Crystal & Space group & Case & Functional & Result & experiment \\
\hline
HfTaAl & P6$_3$/mmc & - & WC & elastic constant C$_{33}$ 348.9 GPa; elastic constant C$_{44}$ 62.08 GPa; polycrystalline Poisson's ratio ν (Hill average) 0.284; isotropic aggregate V$_P$ 4.654 km/s; S-wave velocity of the polycrystalline material 2.557 km/s; Debye temperature Θ$_D$ from the average sound velocity 324.0 K & - \\
TlIn$_4$I$_5$ & R-3m & - & WC & elastic constant C$_{33}$ 24.76 GPa; elastic constant C$_{44}$ 18.35 GPa; polycrystalline Poisson's ratio ν (Hill average) 0.341; isotropic aggregate V$_P$ 2.425 km/s; S-wave velocity of the polycrystalline material 1.190 km/s; Debye temperature Θ$_D$ from the average sound velocity 117.0 K & - \\
LiCa2AgP2 & P-6m2 & - & AM05 & elastic constant C$_{33}$ 77.76 GPa; elastic constant C$_{44}$ 38.91 GPa; polycrystalline Poisson's ratio ν (Hill average) 0.224; isotropic aggregate V$_P$ 5.645 km/s; S-wave velocity of the polycrystalline material 3.367 km/s; Debye temperature Θ$_D$ from the average sound velocity 411.5 K & - \\
Ne & P63/mmc & at 1.5 GPa & rVV10 & elastic constant C$_{33}$ 22.94 GPa; elastic constant C$_{44}$ 4.17 GPa; polycrystalline Poisson's ratio ν (Hill average) 0.321 & - \\
Al$_3$Mo$_2$Cu & P4/mmm & - & HISS & elastic constant C$_{33}$ 280.5 GPa; elastic constant C$_{44}$ 62.25 GPa; polycrystalline Poisson's ratio ν (Hill average) 0.307; isotropic aggregate V$_P$ 6.083 km/s; S-wave velocity of the polycrystalline material 3.208 km/s; Debye temperature Θ$_D$ from the average sound velocity 435.2 K & - \\
SrPbTe2 & P4/mmm & on the lattice of CaPbTe2 & r²SCAN & elastic constant C$_{33}$ 125.4 GPa; elastic constant C$_{44}$ 11.81 GPa; polycrystalline Poisson's ratio ν (Hill average) 0.291 & - \\
WRh$_3$ & P6$_3$/mmc & - & r²SCAN & elastic constant C$_{33}$ 562.1 GPa; elastic constant C$_{44}$ 131.2 GPa; polycrystalline Poisson's ratio ν (Hill average) 0.294; isotropic aggregate V$_P$ 5.926 km/s; S-wave velocity of the polycrystalline material 3.201 km/s; Debye temperature Θ$_D$ from the average sound velocity 441.0 K & - \\
Au$_5$Pd & P4/mmm & - & GGA-PBEsol & elastic constant C$_{33}$ 198.2 GPa; elastic constant C$_{44}$ 49.01 GPa; polycrystalline Poisson's ratio ν (Hill average) 0.421; isotropic aggregate V$_P$ 3.475 km/s; S-wave velocity of the polycrystalline material 1.284 km/s; Debye temperature Θ$_D$ from the average sound velocity 170.2 K & - \\
Hf2VW3 & P4/mmm & - & GGA-PBEsol & elastic constant C$_{33}$ 273.2 GPa; elastic constant C$_{44}$ 47.76 GPa; polycrystalline Poisson's ratio ν (Hill average) 0.385; isotropic aggregate V$_P$ 4.104 km/s; S-wave velocity of the polycrystalline material 1.773 km/s; Debye temperature Θ$_D$ from the average sound velocity 233.4 K & - \\
SrTiH$_4$ & R-3m & - & GGA-PBEsol & elastic constant C$_{33}$ 176.3 GPa; elastic constant C$_{44}$ 47.25 GPa; polycrystalline Poisson's ratio ν (Hill average) 0.288; isotropic aggregate V$_P$ 5.742 km/s; S-wave velocity of the polycrystalline material 3.135 km/s; Debye temperature Θ$_D$ from the average sound velocity 477.4 K & - \\
TiNi$_6$Si & P4/mmm & - & GGA-PBEsol & elastic constant C$_{33}$ 319.4 GPa; elastic constant C$_{44}$ 148.9 GPa; polycrystalline Poisson's ratio ν (Hill average) 0.292; isotropic aggregate V$_P$ 6.748 km/s; S-wave velocity of the polycrystalline material 3.656 km/s; Debye temperature Θ$_D$ from the average sound velocity 549.3 K & - \\
ScCuSe2 & R-3m & - & vdW-DF-cx & elastic constant C$_{33}$ 198.8 GPa; elastic constant C$_{44}$ 0.94 GPa; polycrystalline Poisson's ratio ν (Hill average) 0.409 & - \\
GaAl$_2$Sb$_3$ & P3m1 & - & GGA-PBEsol & elastic constant C$_{33}$ 103.9 GPa; elastic constant C$_{44}$ 26.27 GPa; polycrystalline Poisson's ratio ν (Hill average) 0.266; Vickers hardness H$_V$ from an empirical formula 4.481 GPa; isotropic aggregate V$_P$ 4.469 km/s; S-wave velocity of the polycrystalline material 2.525 km/s & - \\
chalcopyrite copper gallium disulfide & - & - & r²SCAN & elastic constant C$_{33}$ 119.3 GPa; elastic constant C$_{44}$ 52.69 GPa; polycrystalline Poisson's ratio ν (Hill average) 0.307; isotropic aggregate V$_P$ 5.608 km/s; S-wave velocity of the polycrystalline material 2.957 km/s; Debye temperature Θ$_D$ from the average sound velocity 370.1 K & Debye temperature = 356 K (limit T to 0 K) \\
carbon diselenide & P4$_2$/mnm & under an applied pressure of 1.5 GPa & r2SCAN+D3(BJ) & elastic constant C$_{33}$ 21.06 GPa; elastic constant C$_{44}$ 6.81 GPa; polycrystalline Poisson's ratio ν (Hill average) 0.381 & - \\
Sc$_2$S$_2$Se & R-3m & - & LDA & elastic constant C$_{33}$ 51.66 GPa; elastic constant C$_{44}$ 11.02 GPa; polycrystalline Poisson's ratio ν (Hill average) 0.264 & - \\
ThCu$_2$Sb$_2$ & P-3m1 & - & r²SCAN & elastic constant C$_{33}$ 129.0 GPa; elastic constant C$_{44}$ 5.90 GPa; polycrystalline Poisson's ratio ν (Hill average) 0.375 & - \\
YCo$_2$NiGa$_4$ & R-3m & - & HSE & elastic constant C$_{33}$ 160.3 GPa; elastic constant C$_{44}$ 66.61 GPa; polycrystalline Poisson's ratio ν (Hill average) 0.284; isotropic aggregate V$_P$ 5.147 km/s; S-wave velocity of the polycrystalline material 2.828 km/s; Debye temperature Θ$_D$ from the average sound velocity 381.7 K & - \\
Ti$_2$Au$_2$C & R-3m & - & HSE & elastic constant C$_{33}$ 264.7 GPa; elastic constant C$_{44}$ 60.78 GPa; polycrystalline Poisson's ratio ν (Hill average) 0.305; isotropic aggregate V$_P$ 4.682 km/s; S-wave velocity of the polycrystalline material 2.482 km/s; Debye temperature Θ$_D$ from the average sound velocity 337.9 K & - \\
tantalum tetrafluoride & I4/mmm & - & rVV10 & elastic constant C$_{33}$ 45.28 GPa; elastic constant C$_{44}$ 20.19 GPa; polycrystalline Poisson's ratio ν (Hill average) 0.225 & - \\
SrCdSSe & R3m & - & GGA-PBEsol & elastic constant C$_{33}$ 86.09 GPa; elastic constant C$_{44}$ 24.21 GPa; polycrystalline Poisson's ratio ν (Hill average) 0.338; isotropic aggregate V$_P$ 4.096 km/s; S-wave velocity of the polycrystalline material 2.024 km/s; Debye temperature Θ$_D$ from the average sound velocity 233.2 K & - \\
BiGaCl6 & R-3 & - & r²SCAN & elastic constant C$_{33}$ 60.40 GPa; elastic constant C$_{44}$ 27.50 GPa; polycrystalline Poisson's ratio ν (Hill average) 0.238; isotropic aggregate V$_P$ 3.664 km/s; S-wave velocity of the polycrystalline material 2.148 km/s; Debye temperature Θ$_D$ from the average sound velocity 242.4 K & - \\
Ga3PAs2 & P-3m1 & - & GGA-PBEsol & elastic constant C$_{33}$ 117.8 GPa; elastic constant C$_{44}$ 38.16 GPa; polycrystalline Poisson's ratio ν (Hill average) 0.345; isotropic aggregate V$_P$ 4.601 km/s; S-wave velocity of the polycrystalline material 2.236 km/s; Debye temperature Θ$_D$ from the average sound velocity 285.8 K & - \\
nickel nitride & P6$_3$22 & - & r²SCAN & elastic constant C$_{33}$ 311.2 GPa; elastic constant C$_{44}$ 94.39 GPa; polycrystalline Poisson's ratio ν (Hill average) 0.339; isotropic aggregate V$_P$ 6.321 km/s; S-wave velocity of the polycrystalline material 3.122 km/s; Debye temperature Θ$_D$ from the average sound velocity 490.9 K & - \\